Simulation summary

[PBEsol+SOC] Se [Pbam]: density of states within about 0.4 eV of the Fermi energy = 0.499 states/eV per atom
[vdW-DF-C09] InAl3C3 [P-6m2], substitutional Pb on the In site, 1 in 4: density of states within about 0.4 eV of the Fermi energy = 0.279 states/eV per atom
[PBE] B27-TiB, substitutional Hf on the Ti site, 25% Hf: density of states within about 0.4 eV of the Fermi energy = 0.548 states/eV per atom
[PBE] InAlPSb [R3m], Te substituting for Sb, 1 in 7: density of states within about 0.4 eV of the Fermi energy = 0.151 states/eV per atom
[LDA] Sn2Si4C5Ge [Cm], neutral interstitial C, 36-atom cell: density of states within about 0.4 eV of the Fermi energy = 0.117 states/eV per atom
[rev-vdW-DF2] Pd2Si [I4/mmm], neutral interstitial Si, under +1.5% of biaxial strain in the (001) plane, 24-atom cell: density of states within about 0.4 eV of the Fermi energy = 0.464 states/eV per atom
[LDA] Si3C2 [R-3m]: density of states within about 0.4 eV of the Fermi energy = 0.146 states/eV per atom
[LAK] Co2PtNi9 [P4/mmm]: density of states within about 0.4 eV of the Fermi energy = 0.942 states/eV per atom, spin polarization near the Fermi level = -70.90 %, largest local magnetic moment (spin contribution) = 2.105 Bohr magnetons
[PBE] B2 CoSi, substitutional Pt on the Co site, 25% Pt (remark: doubtful): density of states within about 0.4 eV of the Fermi energy = 0.734 states/eV per atom, spin polarization near the Fermi level = -32.71 %
[PBEsol] TaNbMo2Al12 [Pmmm], neutral Al-on-Mo antisite, 32-atom cell: density of states within about 0.4 eV of the Fermi energy = 0.400 states/eV per atom
[PBEsol] Ti4Ga3Al [Pmmm], substitutional Pb on the Ga site (site 1 of 3), 1 in 12: density of states within about 0.4 eV of the Fermi energy = 0.746 states/eV per atom
[PBEsol] CSi7 [P-4m2], neutral C vacancy, 32-atom cell: density of states within about 0.4 eV of the Fermi energy = 0.113 states/eV per atom
[PBE] MgAgAs-type YAuPb, neutral vacancy on the Au sublattice, 24-atom cell: density of states within about 0.4 eV of the Fermi energy = 0.232 states/eV per atom
[PBE] CoNiSi4 [Pmmn] (remark: doubtful): density of states within about 0.4 eV of the Fermi energy = 0.191 states/eV per atom
[r2SCAN] BaTaO3 [Pm-3m]: density of states within about 0.4 eV of the Fermi energy = 0.233 states/eV per atom
[PBE] Fe3CoNi8 [Cmmm], neutral vacancy on the Ni sublattice (site 1 of 3), 24-atom cell: density of states within about 0.4 eV of the Fermi energy = 0.835 states/eV per atom, spin polarization near the Fermi level = -55.09 %, net magnetic moment of the simulation cell (spin only) = 30.04 Bohr magnetons, largest local magnetic moment (spin contribution) = 2.909 Bohr magnetons